DFT results

Calculations on the etch step H(g) → H (on its neighbour Si), with the surface's Si-Si parted (the first reaction of H• near the Si-Si back bond of (*Si)2(*SiCl)SiCl) on Si(100)-(2×1) passivated with one Cl per dimer atom (two per dimer) (1.18 nm² supercell) with r2SCAN+rVV10 yield a ΔZPE of adsorption before reaction of 0.03 eV and a zero-point contribution to the reaction energy, referenced to the separated reactants and taken to the product of 0.18 eV.